Computed values

Within r2SCAN, AgIn3 [P4/mmm] is found to have a width of hyperbolic range of 0.00 eV and a mean interband ε2 from 800 to 2500 nm of 67.

Within r2SCAN, La2Pt4In5 [Fmmm] is found to have a width of hyperbolic range of 0.00 eV and a mean interband ε2 from 800 to 2500 nm of 36.

BaZn3Al2 [Cmcm] was studied in r2SCAN, where its width of hyperbolic range equals 0.00 eV and its mean interband ε2 from 800 to 2500 nm equals 45.

Within r2SCAN, La8Au2Si [C2/m] is found to have a width of hyperbolic range of 0.00 eV and a mean interband ε2 from 800 to 2500 nm of 51.

AgSn2GeAs4 [I-42m] was studied in r2SCAN+rVV10, where its width of hyperbolic range equals 0.00 eV and its mean interband ε2 from 800 to 2500 nm equals 5.8.

Th2CoC [Cmcm] was studied in r2SCAN, where its width of hyperbolic range equals 0.02 eV and its mean interband ε2 from 800 to 2500 nm equals 38.

RuAl8 [I4/mmm] was studied in r2SCAN, where its width of hyperbolic range equals 0.00 eV and its mean interband ε2 from 800 to 2500 nm equals 74.

Within r2SCAN, Cu12Ga3Ge [P4/mmm] is found to have a width of hyperbolic range of 0.00 eV and a mean interband ε2 from 800 to 2500 nm of 23.

Sc4CoPt3 [I4/mmm] was studied in r2SCAN, where its width of hyperbolic range equals 0.00 eV and its mean interband ε2 from 800 to 2500 nm equals 29.

AgGeTeSe [P4mm] was studied in r2SCAN+rVV10, where its width of hyperbolic range equals 1.33 eV and its mean interband ε2 from 800 to 2500 nm equals 14.

Within r2SCAN, NbAu4 [I4/mmm] is found to have a width of hyperbolic range of 0.00 eV and a mean interband ε2 from 800 to 2500 nm of 38.

Ba2Rh3 [P-3m1] was studied in r2SCAN+rVV10, where its width of hyperbolic range equals 0.00 eV and its mean interband ε2 from 800 to 2500 nm equals 33.

Within r2SCAN, CaIrPtAl2 [P4/nmm] is found to have a width of hyperbolic range of 0.00 eV and a mean interband ε2 from 800 to 2500 nm of 32.

Within r2SCAN, BaCu [Pnma] is found to have a width of hyperbolic range of 0.00 eV and a mean interband ε2 from 800 to 2500 nm of 31.

Within r2SCAN+rVV10, CuGe2Se4 [P-42m] is found to have a width of hyperbolic range of 0.17 eV and a mean interband ε2 from 800 to 2500 nm of 3.0.

La2Ga6Al [P-3m1] was studied in r2SCAN, where its width of hyperbolic range equals 0.00 eV and its mean interband ε2 from 800 to 2500 nm equals 50.

Within r2SCAN, Sr4Ag3In [Pmm2] is found to have a width of hyperbolic range of 0.00 eV and a mean interband ε2 from 800 to 2500 nm of 33.

CaPtZn [P6_3/mmc] was studied in r2SCAN, where its width of hyperbolic range equals 0.17 eV and its mean interband ε2 from 800 to 2500 nm equals 14.

Within r2SCAN, ZrCuZn [P-62m] is found to have a width of hyperbolic range of 0.00 eV and a mean interband ε2 from 800 to 2500 nm of 30.

RuRh4Al5 [P4/mmm] was studied in r2SCAN, where its width of hyperbolic range equals 0.00 eV and its mean interband ε2 from 800 to 2500 nm equals 24.

Within r2SCAN, Au3Bi [P6_3/mmc] is found to have a width of hyperbolic range of 0.00 eV and a mean interband ε2 from 800 to 2500 nm of 49.

CrCoRu2 [P4/mmm] was studied in r2SCAN, where its width of hyperbolic range equals 0.00 eV and its mean interband ε2 from 800 to 2500 nm equals 63.

Nb3Fe2 [P4/mmm] was studied in r2SCAN, where its width of hyperbolic range equals 0.00 eV and its mean interband ε2 from 800 to 2500 nm equals 56.

La2PdCu5 [Cmcm] was studied in r2SCAN, where its width of hyperbolic range equals 0.00 eV and its mean interband ε2 from 800 to 2500 nm equals 43.

Au2Zn2Al [Pmmn] was studied in r2SCAN, where its width of hyperbolic range equals 0.00 eV and its mean interband ε2 from 800 to 2500 nm equals 37.

Within r2SCAN, Y5Ru2In2 [Cmce] is found to have a width of hyperbolic range of 0.00 eV and a mean interband ε2 from 800 to 2500 nm of 48.

Within r2SCAN, HfRh8 [I4/mmm] is found to have a width of hyperbolic range of 0.00 eV and a mean interband ε2 from 800 to 2500 nm of 84.

Ca2Au4Ga3Ge [P-4m2] was studied in r2SCAN, where its width of hyperbolic range equals 0.00 eV and its mean interband ε2 from 800 to 2500 nm equals 45.

Within r2SCAN+rVV10, Y5Sb4Te [I4/mmm] is found to have a width of hyperbolic range of 0.00 eV and a mean interband ε2 from 800 to 2500 nm of 4.2.

MnAuAl2 [P4/mmm] was studied in r2SCAN, where its width of hyperbolic range equals 0.00 eV and its mean interband ε2 from 800 to 2500 nm equals 47.

Within r2SCAN, Zn3Al [Pmmm] is found to have a width of hyperbolic range of 0.00 eV and a mean interband ε2 from 800 to 2500 nm of 32.

LaAgIn2 [Cmcm] was studied in r2SCAN, where its width of hyperbolic range equals 0.00 eV and its mean interband ε2 from 800 to 2500 nm equals 23.